Task: estimate the one-shot HSE06 on r²SCAN+rVV10 orbitals and geometries result for a Pbcn ZrO2 (100) slab in vacuum (5 cation layers) (bare slab, Miller indices for a 5.0 × 5.6 × 5.2 Å cell) (remark: not checked against measurements; the Pbcn crystal isn't quite a minimum; it may have no barrier to the lower form; only metastable).
Answer: surface energy γ (mean of both faces) 1.94 J/m2 and energy with respect to the bulk monoclinic (P21/c) phase 814.2 meV per cation

Task: estimate the ωB97M-V/SMD//B3LYP-D4 with no outer waters result for aqueous complex formation ([Zn(H2O)6]^2+ + C2H4NO2^- = [Zn(C2H4NO2)(H2O)4]^+ + 2 H2O) (ligand, in any protonation state: glycinate) (remark: this method missed its lab check; the method's mean absolute error on like measurements is 8.1 log units).
Answer: log10 of the association constant at 25 °C 12.6 and standard Gibbs free energy of reaction at 25 °C -72.2 kJ/mol

Q: What does HSE06 on r²SCAN geometries give for an O atom (bonded to 3 Ga; 2.55 Å from the defect) at interstitial H (charge -1; as H on metal; nearest metals Ga at 1.6 Å, Ga at 1.9 Å, Ga at 2.8 Å, Ga at 2.9 Å and Ga at 2.9 Å) in amorphous-phase Ga2O3 (remark: such values missed their lab check; a learned potential made the glass; usually not the lowest form at this charge)?
A: The ¹⁷O quadrupolar coupling constant C_Q is 6.21 MHz.

Task: estimate the r²SCAN result for an O atom (bonded to 2 Ga and 1 Zn at 1.82 to 1.97 Å) in underdense amorphous InGaZnO4 of density 5.24 g/cm³ (pristine, quenched model 2) (remark: such values missed their lab check; a learned potential made the glass).
Answer: ¹⁷O quadrupolar coupling constant C_Q 4.34 MHz and asymmetry η_Q of the quadrupole coupling tensor 0.76

Q: What does harmonic transition-state theory on rev-vdW-DF2 give for the formation of 2 H* from surface-bound H2 on the (111) facet of Ir with CH2CHCH2 already adsorbed at an areal density of 1.9 nm⁻² (cell cross-section 1.03 nm^2) (remark: this method missed its lab check on clean surfaces' barriers; the saddle is mainly another motion than the bond's breaking)?
A: The lg(k_fwd/s⁻¹) at 200 °C is 10.4, the lg(k_fwd/s⁻¹) at 300 °C is 10.7, the lg(k_fwd/s⁻¹) at 400 °C is 10.8, the log10 of the site-normalized backward rate constant in s⁻¹ at unit coverages, 300 °C is 5.6 and the common logarithm of the reaction probability per surface collision from the gas phase at 300 °C, layer blocking not included is -1.7.

Task: estimate the r²SCAN ΔSCF on r²SCAN+rVV10 geometries result for a C atom (bonded to 3 H and C; one of 2 alike) of intact adsorbed acetylacetone (enol) on bare, unpassivated (10-10) AlN (θ = 1.08 nm⁻²) (remark: not checked against measurements; at best metastable, as a reacted form is lower).
Answer: ΔBE(C 1s) vs. C bonded to 3 H and C in Hacac(g) (heavy neighbor at 1.50 Å) -0.80 eV, initial-state part of the C 1s shift (relative to C bonded to 3 H and C in gaseous Hacac, 1.50 Å from its heavy neighbour) 0.27 eV and final-state (screening) part of the C 1s shift (relative to C bonded to 3 H and C in gaseous Hacac, 1.50 Å from its heavy neighbour) -1.07 eV

Q: What does CCSD(T)//ωB97X-D3(BJ) give for the gas-phase dissociative ionization e⁻ + MoOCl(NMe2) → MoO(NMe2)⁺ + Cl + 2 e⁻ (remark: not checked against measurements; some of this molecule's thresholds have a large triples correction; a ground state's spin is unsure)?
A: The thermodynamic threshold energy at 0 K is 11.64 eV.

Task: estimate the r²SCAN+rVV10 on rescaled r²SCAN geometries result for fluorine trapped by the aluminum vacancy in ScAl (Pm-3m) (F with 1 Al and 4 Sc neighbors, including Al vacancy formation, chemical potentials from gaseous F2 for F and the pure element for Al) (remark: not checked against measurements).
Answer: dissolution energy neglecting zero-point vibrations -3.09 eV and dissolution energy with r2SCAN zero-point correction -3.07 eV

Q: What does r²SCAN-D4/SMD//B3LYP-D4 with 12 explicit outer waters give for the complex formation equilibrium C6H5N3 + [Pt(H2O)4]²⁺ ⇌ [Pt(C6H5N3)(H2O)3]²⁺ + H2O in aqueous medium (ligand, in any protonation state: benzotriazole) (remark: the same calculation in ωB97M-V/SMD missed its lab check; the method's mean absolute error on like measurements is 1.9 log units)?
A: The log10 of the association constant at 25 °C is 11.8.

Q: What does ωB97M-V/SMD//B3LYP-D4 with no outer waters give for the aqueous [Cu(C2H4NO2)2(H2O)] complex (square pyramidal, doublet, ligand bound by 2 amine N and 2 carboxyl O; ligand, in any protonation state: glycinate)?
A: The HOMO level is -9.467 eV, the LUMO energy (may be a diffuse state) is -0.068 eV, the implicit solvation energy is -179.6 kJ/mol and the electric dipole moment is 3.66 D.

Task: estimate the r²SCAN+rVV10 result for the reaction O-H* + HfCl4 → O-HfCl3* + HCl at a full inhibitor layer of butanoic acid (bound by nPrCOOH + OH* → C4H7O2* + H2O; 3.4 per nm²), less one molecule per cell, on amorphous SiO2 surface with an OH density of 4.1 nm⁻² (simulation cell cross-section 1.45 nm²) (remark: an unconfirmed saddle; one patch of a glass that a learned potential made; the slab has a lower form).
Answer: TS bond length of the reacting H–Cl pair 1.47 Å, TS bond length of the reacting Hf–O pair 2.08 Å, shortest of the 3 reacting O–H distances at the transition state 1.06 Å, reacting oxygen–hydrogen distance at the transition state, longest of 3 1.39 Å and TS bond length of the reacting Hf–Cl pair 2.76 Å

Task: estimate the r²SCAN+rVV10 result for polar orthorhombic (Pca21) ZrO2 with uncompensated vacancies on 6.25% of the O sites (stress-free, Zr32O60 cell, uniform polarization reversal through the tetragonal structure) (remark: this method missed its lab check; probably an upper bound; real films switch at far lower fields).
Answer: intrinsic coercive field from the maximum slope of the switching path, forward 10.7 MV/cm and theoretical intrinsic coercivity from the steepest slope of the polarization-reversal path, backward 11.2 MV/cm

Task: estimate the optB88-vdW//rev-vdW-DF2 result for the reaction SiClF2* → SiClF* + F* on Si-terminated C49-TiSi2(021) (axes a < c < b) (remark: the same calculation in rev-vdW-DF2 missed its lab check).
Answer: forward activation barrier from the adsorbed reactant 0.70 eV

Task: estimate the LAK on r²SCAN geometries result for 3C-SiC (space group F-43m) with 1.56% of the C atoms replaced by Ge (7.6×10²⁰ cm⁻³) (neutral dopants on a regular lattice, r2SCAN cell of the dopant-free crystal, SOC off) (remark: not checked against measurements; the valence band edge is ill-defined).
Answer: doping-induced shift of the lowest VBM-derived level -0.164 eV, spectral weight of the lowest sublevel of the split valence band edge 68 %, doping-induced shift of the second-lowest sublevel of the split valence band edge 0.515 eV and weight of the second-lowest split VBM level in the spectral function 30 %

Task: estimate the r²SCAN-D4/SMD//B3LYP-D4 result for the aqueous cleavage of the Zn-O bond of Zn(OH)(H2O)2-OZn(OH)(H2O)2 (a cluster model of an oxide of In, Ga, Zn or Sn, such as IGZO or ITO) by OH⁻ (3 further explicit waters, etchant at 1 mol/L, hydrolysis) (remark: this method missed its lab check; includes the metal's uptake of water; the metal may hold too few waters; forms with a further bridge, which can be much lower, were left out).
Answer: Gibbs free energy of the reactant complex relative to the separated reactants at 25 °C -42.0 kJ/mol, Gibbs energy of the transition state relative to the separated reactants (Zn-O forms and Zn-O breaks, 25 °C) -1.1 kJ/mol and free energy of the product complex with respect to the isolated reactants at 25 °C -32.0 kJ/mol

Q: What does transition-state theory on r²SCAN+rVV10 give for the reaction Mo(MeCp)(CO)2(NO) → Mo(MeCp)(CO)(NO)* + CO (Mo(MeCp)(CO)2(NO) = dicarbonyl(methylcyclopentadienyl)(nitrosyl)molybdenum) on a-Si3N4 with 4.3 NH2/nm² and 4.3 NH/nm² (1.16 nm² surface unit cell, gas-phase pressure of 10 Pa) (remark: this method missed its lab check on sticking probabilities; its edge-sharing tetrahedra may be unusually reactive; one patch of a glass that a learned potential made; the slab has a lower form)?
A: The lg(r_net / s⁻¹) per site, competing pathways excluded, T = 150 °C is -7.2, the lg(r_net / s⁻¹) per site, competing pathways excluded, T = 250 °C is -6.1, the lg(r_net / s⁻¹) per site, competing pathways excluded, T = 350 °C is -5.4 and the lg(r_net / s⁻¹) per site, competing pathways excluded, T = 450 °C is -4.8.

Task: estimate the B3LYP-D4/C-PCM with no outer waters result for MoF6⁻ (aq) (geometry: octahedral, multiplicity: 2).
Answer: shortest bond distance d(Mo–F) 1.885 Å and Mo–F bond length (max) 1.914 Å

Task: estimate the GGA-PBEsol result for interstitial S diffusion in wurtzite GaN (path: the lowest for long-range travel within one plane, charge 0) (remark: not checked against measurements).
Answer: migration barrier 0.98 eV

Q: What does RPBE//rev-vdW-DF2 give for the reaction 6 Pt(CH3)2(cod)(g) + 5 SiHCl3(g) → Pt6Si5(s) + 6 CH2CHCCH(g) + 12 C2H2(g) + 7 H2(g) + 12 CH3(g) + 15 HCl(g) (cod: 1,5-cyclooctadiene) (remark: this method missed its lab check, putting depositions too far uphill)?
A: The E_elec(products) − E_elec(reactants) is 61.54 eV, the Gibbs free energy of reaction at 200 °C and 1 bar partial pressure of each gas is 24.27 eV, the Gibbs free energy of reaction at 300 °C and 1 bar partial pressure of each gas is 17.70 eV and the Gibbs free energy of reaction at 400 °C and 1 bar partial pressure of each gas is 11.10 eV.

Task: estimate the scalar-relativistic r²SCAN result for the krypton–barium neutral-atom pair in isolation (lowest electronic state found, unrestricted calculation).
Answer: ⟨S²⟩(R = 3.75 Å) 0.00 and ⟨S²⟩(R = 4 Å) 0.03

Task: estimate the transition-state theory on optB88-vdW//r²SCAN+rVV10 result for the reaction [C4H9S]* + SiH2I2 → I* + [C4H9S]SiH2I* at a full inhibitor layer of butanethiol (bound by BuSH → C4H9S* + ½ H2; 6.1 per nm²) on bare Cu(111) surface (1.48 nm² surface unit cell, gas-phase pressure of 10 Pa) (remark: not checked against measurements; a higher saddle may lie on the way; an inhibitor lifts off the surface, over an unknown barrier; from a constrained structure, not a true saddle; includes a rearrangement of the surface; the top may be a constrained point on the way into the layer; with estimated vibrations).
Answer: log10 of the rate constant from the adsorbed state in s⁻¹ at 400 °C -3.7

Task: estimate the transition-state theory on rev-vdW-DF2//r²SCAN+rVV10 result for MoO2Cl2 adsorbed on a full inhibitor layer of (dimethylamino)trimethylsilane (bound by SiMe3(NMe2) → SiC5H14N* + ½ H2; 1.9 per nm²), less one molecule per cell, on bare Ru(0001) surface (1.57 nm² surface unit cell, gas-phase pressure of 10 Pa) (remark: not checked against measurements; with estimated vibrations).
Answer: log10 of the equilibrium site occupancy (fraction of sites) by the intact molecule at 400 °C, neglecting reactions 0.0

Task: estimate the r²SCAN result for a H interstitial defect in V2AlC (P6_3/mmc) (another low-lying interstitial site, hydrogen adjacent to 1 aluminum and 3 vanadium atoms, 1.53 Å from the nearest aluminum position in the perfect crystal) (remark: rough, from a coarse k-mesh).
Answer: Ω_rel 1.9 Å^3

Q: What does LAK on r²SCAN geometries give for an O atom (bonded to 2 In and 1 Ga; 3.23 Å from the defect) at an O vacancy (charge 0; the missing O was bonded to 1 In and 2 Ga; nearest metals Ga at 1.4 Å, In at 1.7 Å, Ga at 2.9 Å, Zn at 3.3 Å and Ga at 3.4 Å) in amorphous In-Ga-Zn oxide (In:Ga:Zn = 1:2:1) (remark: such values missed their lab check; a learned potential made the glass)?
A: The ¹⁷O quadrupolar coupling constant C_Q is 5.33 MHz.

Q: What does r²SCAN give for interstitial H near the Si(110)/SiO2 interface (depth 7.5 Å in Si (interface 2), bonded to 2 Si in charge state +1 and to 1 Si in charge state -1) (remark: one site in one model; a metastable level in HSE06; the same calculation in HSE06 missed its lab check)?
A: The E(+1/0) − E_V, with E_V of Si is 0.65 eV and the E(0/-1) − E_V, with E_V of Si is 0.47 eV.

Q: What does r²SCAN give for O on N's site next to interstitial H in BN (F-43m) (in its lowest form at each charge) (remark: the pair may not be bound; not checked against measurements)?
A: The defect relaxation volume in charge state +2 at E_F = E_VBM is 5.3 Å^3, the relaxation volume ΔV_rel of the +2 charge state, Fermi energy at the conduction band edge is 6.4 Å^3, the minimum dE_f/dε over defect orientations for biaxial tensile strain in the (001) plane, q = +2, E_F at the VBM is -217 meV/%, the upper bound over defect orientations of the formation energy change per unit tensile biaxial strain in the (001) plane, charge +2, Fermi level at VBM is -176 meV/%, the dE_f/dε for uniaxial stress ∥ [110] (ε > 0 in tension, q = +2, E_F = E_VBM, min. over orientations) is -182 meV/% and the upper limit over orientations of the formation energy vs. tensile strain slope, uniaxial stress along [110], charge +2, Fermi energy at the valence band edge is -37 meV/%.

Task: estimate the rev-vdW-DF2 result for adsorbed CH3NCCH2 on Al/Sc-terminated Al3Sc(111).
Answer: r_max(C–N), adsorbate-internal bonds 1.47 Å

Task: estimate the scalar-relativistic r²SCAN result for the vanadium–arsenic neutral-atom pair in isolation (lowest electronic state found, unrestricted calculation).
Answer: ⟨S²⟩(R = 0.6 Å) 0.00, ⟨S²⟩(R = 0.7 Å) 0.00, ⟨S²⟩(R = 0.8 Å) 0.00, ⟨S²⟩(R = 0.9 Å) 0.00, ⟨S²⟩(R = 1 Å) 2.01 and ⟨S²⟩(R = 1.1 Å) 6.02

Q: What does r²SCAN+rVV10//rev-vdW-DF2 give for atomic H adlayer on Si-terminated tetragonal WSi2(112) (cell cross-section 1.24 nm^2) (remark: not checked against measurements)?
A: The mean energy of formation per adsorbate from H2(g) at 16.9 per nm² is -0.21 eV.

Q: What does r²SCAN give for an O atom (bonded to 4 In; 3.68 Å from the defect) at an O vacancy (charge +2; the missing O was bonded to 2 In and 2 Zn; nearest metals Zn at 2.2 Å, In at 2.4 Å, In at 2.5 Å, Zn at 2.7 Å and Ga at 3.4 Å) in amorphous In-Ga-Zn oxide (In:Ga:Zn = 3:1:1) (remark: such values missed their lab check; a learned potential made the glass)?
A: The ¹⁷O quadrupolar coupling constant C_Q is -1.77 MHz and the asymmetry η_Q of the quadrupole coupling tensor is 0.46.

Q: What does HSE give for a Co interstitial defect in baddeleyite-type HfO2 (charge +2, spin 1/2, about Ci symmetry, nucleus: Hf with 7 O at 2.02 to 2.27 Å, 4.69 Å from the atom with the most spin, mean of 2 alike)?
A: The atomic spin population (Voronoi partitioning) is 0.002 electrons and the atomic d spin population ρ_d (PAW sphere) is 0.002 electrons.

Task: estimate the transition-state theory with Eckart tunneling on ωB97M-V//ωB97X-D3(BJ) result for the ligand redistribution InF3(g) + BH3(g) → InHF2(g) + BH2F(g) (remark: not checked against measurements; in ωB97M-V at 300 °C it's limited by collisions, so only an upper bound; overstated, as the saddle lies below the reactants).
Answer: log10 k at 100 °C (high-pressure limit, k in cm³ molecule⁻¹ s⁻¹) -9.2, log10 k at 200 °C (high-pressure limit, k in cm³ molecule⁻¹ s⁻¹) -9.2, log10 k at 300 °C (high-pressure limit, k in cm³ molecule⁻¹ s⁻¹) -9.1 and log10 k at 400 °C (high-pressure limit, k in cm³ molecule⁻¹ s⁻¹) -9.1